DFT results

The (10-1) surface of Bi2Pd(SeO3)4 [P21/c] (ending in half a plane of Se2O4 over O, Bi, O, SeO, PdO2, SeO, O, Bi, O, Se2O4 and O) was studied in r²SCAN, where its energy of filled surface states above the top of the valence band equals 0.30 eV and its direction-averaged surface stress (tensile positive) equals 0.5 N/m. Within r²SCAN+U, the (010) surface of double perovskite Y2CoRuO6 (terminated by half a layer of O, with half a layer of O and Y beneath) is found to have an energy of filled surface states above the top of the valence band of 0.35 eV and a direction-averaged surface stress (tensile positive) of -0.4 N/m. Within r²SCAN, the (111) surface of alpha-Zn2V2O7 (O-terminated, with O, O and ZnV2O beneath) is found to have an energy of filled surface states above the top of the valence band of 0.18 eV and a direction-averaged surface stress (tensile positive) of 0.5 N/m. The (100) surface of Y2Si2O7 [Pnma] (terminated by 2 O, with Si beneath) was studied in r²SCAN, where its energy of filled surface states above the top of the valence band equals 0.83 eV, its offset of the empty surface band minimum below the bulk CBM equals 0.20 eV and its direction-averaged surface stress (tensile positive) equals 1.4 N/m. Within r²SCAN, the (001) surface of UO2(IO3)2 [P2_1/c] (O-terminated, with I, half a layer of O and O beneath) is found to have an energy of filled surface states above the top of the valence band of 0.24 eV and a direction-averaged surface stress (tensile positive) of -0.1 N/m. The (001) surface of Cr2TeO6 [P42/mnm] (ending in half a plane of TeO2 over CrO2) was studied in r²SCAN+U, where its energy of filled surface states above the top of the valence band equals 0.34 eV, its offset of the empty surface band minimum below the bulk CBM equals 0.61 eV and its direction-averaged surface stress (tensile positive) equals 0.9 N/m. Within r²SCAN, the (001) surface of α-cristobalite GeO2 [P41212] (ending in O over Ge) is found to have an energy of filled surface states above the top of the valence band of 1.45 eV and a direction-averaged surface stress (tensile positive) of -0.2 N/m. Within r²SCAN+U, the (001) surface of FeHP2O7 [P2_1/c] (H-terminated, with Fe beneath) is found to have an energy of filled surface states above the top of the valence band of 0.74 eV and a direction-averaged surface stress (tensile positive) of 0.7 N/m. The (101) surface of Ba2CoSi2O7 [P-42_1m] (terminated by O (out of SiO3), with Ba, SiO2 (out of SiO3) and Co beneath) was studied in r²SCAN+U, where its energy of filled surface states above the top of the valence band equals 0.10 eV, its offset of the empty surface band minimum below the bulk CBM equals 0.70 eV and its direction-averaged surface stress (tensile positive) equals 0.2 N/m. Within r²SCAN, the (10-11) surface of Ba3Ho4O9 [R32] (ending in O over O and Ba) (remark: 4f levels left out) is found to have an energy of filled surface states above the top of the valence band of 0.18 eV, an offset of the empty surface band minimum below the bulk CBM of 0.52 eV and a direction-averaged surface stress (tensile positive) of 0.7 N/m. The (100) surface of α'-Sr2SiO4 [Pnma] (terminated by half a layer of Sr2O2, with Sr, O, 2 O, Si, Si, 2 O, O, Sr and Sr2O2 beneath) was studied in r²SCAN, where its energy of filled surface states above the top of the valence band equals 0.14 eV, its offset of the empty surface band minimum below the bulk CBM equals 1.77 eV and its direction-averaged surface stress (tensile positive) equals 0.6 N/m. Within r²SCAN, the (11-20) surface of La3CuSnS7 [P6_3] (La-terminated, with La and 2 S beneath) is found to have an energy of filled surface states above the top of the valence band of 0.42 eV, an offset of the empty surface band minimum below the bulk CBM of 0.46 eV and a direction-averaged surface stress (tensile positive) of 0.4 N/m. Within r²SCAN, the (010) surface of La2ZnO4 [C2/m] (La2ZnO4-terminated, with La2ZnO4 beneath) is found to have an energy of filled surface states above the top of the valence band of 0.12 eV, an offset of the empty surface band minimum below the bulk CBM of 0.18 eV and a direction-averaged surface stress (tensile positive) of 0.8 N/m. The (010) surface of BaZnTe2O7 [Ama2] (ending in Ba over 2 O) was studied in r²SCAN, where its energy of filled surface states above the top of the valence band equals 0.13 eV and its direction-averaged surface stress (tensile positive) equals -0.8 N/m. The (100) surface of Mg2SiO4 [Fd-3m] (terminated by half a layer of Mg2O4, with Si, Mg2O4 and Si beneath) was studied in r²SCAN, where its energy of filled surface states above the top of the valence band equals 1.86 eV, its offset of the empty surface band minimum below the bulk CBM equals 0.33 eV and its direction-averaged surface stress (tensile positive) equals -2.1 N/m. The (001) surface of Y3BiO3 [C2/m] (ending in Y over O) was studied in r²SCAN, where its energy of filled surface states above the top of the valence band equals 0.23 eV and its direction-averaged surface stress (tensile positive) equals -0.2 N/m. Within r²SCAN, the (10-10) surface of SiP2O7 [P6_3/m] (terminated by 2 O (out of P2O3), with P2O (out of P2O3) and 2 O beneath) is found to have an energy of filled surface states above the top of the valence band of 2.37 eV and a direction-averaged surface stress (tensile positive) of 1.0 N/m. Within r²SCAN, the (110) surface of SnO(SO4) [C2/c] (ending in O over OS) is found to have an energy of filled surface states above the top of the valence band of 0.59 eV and a direction-averaged surface stress (tensile positive) of 0.7 N/m. Within r²SCAN, the (110) surface of spinel MnSc2Se4 (terminated by half a layer of Se, with half a layer of Sc, half a layer of Se and MnScSe2 beneath) is found to have an energy of filled surface states above the top of the valence band of 0.43 eV and a direction-averaged surface stress (tensile positive) of -0.1 N/m. Within r²SCAN, the (021) surface of VS [Cmcm] (terminated by half a layer of S, with half a layer of V, half a layer of S and V beneath) is found to have an energy of filled surface states above the top of the valence band of 0.47 eV, an offset of the empty surface band minimum below the bulk CBM of 0.39 eV and a direction-averaged surface stress (tensile positive) of 0.8 N/m. Within r²SCAN+rVV10, the (0001) surface of Na3InCl6 [P-31c] (Na-terminated, with 3 Cl beneath) is found to have an energy of filled surface states above the top of the valence band of 0.57 eV and a direction-averaged surface stress (tensile positive) of -0.1 N/m. The (100) surface of C7H9Cl4Hg2NO [P-1] (ending in H2Cl over CCl, H, C, C, N and Hg2C3H3) was studied in r²SCAN+rVV10, where its energy of filled surface states above the top of the valence band equals 0.29 eV and its direction-averaged surface stress (tensile positive) equals 0.0 N/m. Within r²SCAN+U+rVV10, the (110) surface of (NH4)2VOF4 [Pna2_1] (terminated by H (out of NH2O), with NHO (out of NH2O) and HF beneath) is found to have an energy of filled surface states above the top of the valence band of 0.58 eV, an offset of the empty surface band minimum below the bulk CBM of 0.20 eV and a direction-averaged surface stress (tensile positive) of 0.1 N/m. The (10-10) surface of β-CuI [P-3m1] (CuI-terminated, with CuI beneath) was studied in r²SCAN+rVV10, where its energy of filled surface states above the top of the valence band equals 0.26 eV, its offset of the empty surface band minimum below the bulk CBM equals 0.22 eV and its direction-averaged surface stress (tensile positive) equals -0.1 N/m.